Nb2TaHfS8, Te_{S} defect (next to 2 Nb and 1 Ta) in a sheet, 1 in every 24 substituted by rMS-RPBEl → density of states within about 0.4 eV of the Fermi energy 0.364 states/eV per atom
Sc6P3As2Sb (C2/m, #12), neutral V_{P} defect (site 2 of 2), 36-site supercell by GGA-PBEsol (remark: doubtful: it relaxed to a cell whose proportions differ from the given one's by over 8%) → density of states within about 0.4 eV of the Fermi energy 0.266 states/eV per atom
CuRh2O4 (Fd-3m), S substituting for O, 1 in 16 by vdW-DF (remark: doubtful: the cells may differ in a second way, such as a distortion that only some of them made, so their differences needn't come from the stated change) → density of states within about 0.4 eV of the Fermi energy 0.852 states/eV per atom, spin polarization near the Fermi level -9.66 %
W2TiSi2C5 (P3m1), neutral Si vacancy (site 1 of 2), 40-atom cell by r²SCAN → density of states within about 0.4 eV of the Fermi energy 0.363 states/eV per atom
NbW4MoC6 (P-6m2), neutral Mo-on-W antisite (site 1 of 2), 48-atom cell by GGA-PBEsol → density of states within about 0.4 eV of the Fermi energy 0.280 states/eV per atom
Co4ZrP2 (P42/mnm, #136), neutral V_{P} defect, 28-site supercell by BEEF-vdW → density of states within about 0.4 eV of the Fermi energy 1.044 states/eV per atom, spin polarization near the Fermi level -16.69 %, total magnetic moment per cell 9.483 μ_B, maximum site-projected spin moment 0.926 μ_B
L10 FeNi (P4/mmm, #123), Re_{Ni} defect, doped with 6.25% rhenium by r²SCAN (remark: doubtful) → density of states within about 0.4 eV of the Fermi energy 0.657 states/eV per atom, spin polarization near the Fermi level -46.30 %, total magnetic moment per cell 53.56 μ_B, maximum site-projected spin moment 2.940 μ_B
AlGaIn4Sb6 (C2, #5), Sn_{In} defect (site 1 of 4), doped with 8.33% tin by MS1 → density of states within about 0.4 eV of the Fermi energy 0.403 states/eV per atom
ZnIr4Ca2Ge3 (C222, #21), Ga_{Ge} defect (5-fold site), 1 in every 9 substituted by HSE → density of states within about 0.4 eV of the Fermi energy 0.272 states/eV per atom
Zn3CuRh4 (I4/mmm, #139), neutral V_{Zn} defect (site 2 of 2), 32-site supercell by GGA-PBEsol → density of states within about 0.4 eV of the Fermi energy 1.183 states/eV per atom
Nb6RhAu (Pm-3), neutral Au vacancy, 32-atom cell by HISS → density of states within about 0.4 eV of the Fermi energy 0.700 states/eV per atom
CrW8 (I4/mmm, #139) by HSE → density of states within about 0.4 eV of the Fermi energy 0.344 states/eV per atom